{"compound": "La₂CdZnAs₂O₂", "space_group": "P4̄m2", "system": "P_O (site 1 of 2), site fraction 1/16", "method": "r2SCAN+D4", "calculated widest gap near the Fermi level [eV]": 1.137, "calculated gap between filled and empty levels [eV]": 0.000}
{"compound": "Sr2PbO4-type dicadmium stannate(010)", "system": "9.9 Å slab", "method": "hybrid DFT (HSE06)", "electron affinity [eV]": 4.52}